- Σ49 (853)[-111] symmetric tilt grain boundary in diamond-cubic Si: HSE06 hybrid DFT (remark: from thin grains and few k-points, so it can be tenths of an eV off; a lower structure may exist; may depend on the cell's size) calculated Eg 1.38 eV, highest occupied state energy referenced to the bulk valence-band maximum -0.09 eV, lowest unoccupied level relative to the bulk conduction band minimum 0.15 eV